Calculated properties

Formula & Case & Functional & Remark & Result \\
\hline
amorphous In-Ga-Zn oxide (In:Ga:Zn = 10:1:1) & In atom (bonded to 6 O; to 5 O without the defect; 3.82 Å from the defect) at an O vacancy (charge 0; the missing O was bonded to 2 In and 1 Ga; nearest metals In at 1.7 Å, Ga at 1.8 Å, In at 2.6 Å, Zn at 3.7 Å and Ga at 3.8 Å) & LAK on r²SCAN geometries & such values missed their lab check, which had only other elements; a learned potential made the glass & quadrupole coupling C_Q of ¹¹⁵In 306 MHz \\
amorphous phase of In-Ga-Zn-O with 1:4:1 cation stoichiometry & O atom (bonded to 2 Ga and 1 Zn; 3.33 Å from the defect) at an O vacancy (charge +2; the missing O was bonded to 2 Ga and 1 Zn; nearest metals Ga at 1.6 Å, Ga at 2.4 Å, Zn at 2.7 Å, Ga at 3.0 Å and Ga at 3.5 Å) & HSE06 on r²SCAN geometries & such values missed their lab check; a learned potential made the glass; includes a lasting rearrangement of the glass & quadrupole coupling C_Q of ¹⁷O 4.23 MHz \\
gaseous Ti(OiPr) & name: isopropoxotitanium & binary-encounter-Bethe (BEB) theory on G0W0 levels//ωB97X-D3(BJ) & not checked against measurements; a ground state's spin is unsure & electron-impact ionization rate coefficient (Maxwellian electrons, kT = 2 eV) 1.7e-15 m³/s; electron-impact ionization rate coefficient (Maxwellian electrons, kT = 3 eV) 7.7e-15 m³/s; electron-impact ionization rate coefficient (Maxwellian electrons, kT = 5 eV) 3.3e-14 m³/s; electron-impact ionization rate coefficient (Maxwellian electrons, kT = 10 eV) 1.3e-13 m³/s \\
P42/nmc tetragonal Hf0.5Zr0.5O2, Tb on 6.25% of cation sites, compensating O vacancies on 1.56% of O sites & stress-free, one quasi-random Hf15Zr15Tb2O63 cell & LDA & the same calculation in r2SCAN+rVV10 missed its lab check & energy relative to the polar Pca21 phase 1.1 meV per formula unit \\